HSE run on orthorhombic MgCaSrPAs (space group Cmc21), N_{P}, 1 out of 6 finished: calculated widest DOS gap near the Fermi level E_F = 1.886 eV, calculated energy gap between occupied and unoccupied states = 1.886 eV